When the (010) surface of CuTaO3 (space group C2/m) is calculated with r2SCAN+U, the surface energy per unit area is 0.96 J m⁻².
When yttrium francisite (YCu₃O₂(SeO₃)₂Cl) is calculated with r2SCAN+U with the gap of HSE06, with independent particles, the imaginary refractive index k of the film at 193 nm is 0.43 and the film n at 193 nm is 2.20.